Computed values

| crystal | symmetry | system | functional | remark | result |
|---|---|---|---|---|---|
| scheelite-type strontium molybdate | I41/a | magnesium substituting for molybdenum (MgMo), sublattice concentration 1/4 | PBEsol+SOC | - | total magnetic moment per cell 4 μB; largest local magnetic moment (spin contribution) 0.688 μB; maximum on-site orbital magnetic moment (absolute value) 0.006 μB |
| uranium nitride chloride | P4/nmm | oxygen substituting for nitrogen (ON), sublattice concentration 1/8 | HSE06 hybrid DFT | - | total magnetic moment per cell 17 μB; largest local magnetic moment (spin contribution) 1.724 μB |
| Cr4BiSe8 | R-3m | aluminum substituting for chromium (AlCr) (site 1 of 2), sublattice concentration 1/8 | HSE06 hybrid DFT | - | total magnetic moment per cell 19.46 μB; largest local magnetic moment (spin contribution) 3.143 μB |
| HfZr2TiS8 | - | neutral sulfur-site vacancy (VS) (site 8 of 8) in a sheet, supercell size: 36 atoms | DFT (PBEsol) | doubtful | total magnetic moment per cell 0.438 μB; largest local magnetic moment (spin contribution) 0.064 μB |
| Ga6P3As2Sb | Pm | neutral phosphorus-site vacancy (VP) (site 2 of 3), supercell size: 24 atoms | DFT (PBEsol) | doubtful | total magnetic moment per cell 0.161 μB; largest local magnetic moment (spin contribution) 0.014 μB |
| CdI2-type hafnium disulfide | - | erbium substituting for hafnium (ErHf), sublattice concentration 1/9 | rVV10 | doubtful | total magnetic moment per cell 2.888 μB; largest local magnetic moment (spin contribution) 2.813 μB |
| TiVO3 | R-3 | zirconium substituting for titanium (Zr_Ti), sublattice concentration 1/8 | N12 | - | total magnetic moment per cell 0.000 μB; largest local magnetic moment (spin contribution) 1.969 μB |
| potassium tantalate | Cmmm | neutral oxygen-site vacancy (VO) (site 2 of 3), supercell size: 40 atoms | TASK | doubtful: the moment doesn't fit the electron count, so bands are partly filled on this k-mesh | total magnetic moment per cell 1.346 μB; largest local magnetic moment (spin contribution) 0.210 μB |